| Crystal | Space group | Method | MAE per unit volume [MJ/m³] | Magnetocrystalline energy [meV per magnetic atom] | μ₀H_K [T] | Magnetic hardness parameter | Upper bound on (BH)_max [kJ/m³] | net spin magnetization [T] |
|---|---|---|---|---|---|---|---|---|
| Ca3Mg2Ni13 | R-3m | r2SCAN + SOC | 0.22 | 0.027 | 2.5 | 2.39 | 10 | 0.22 |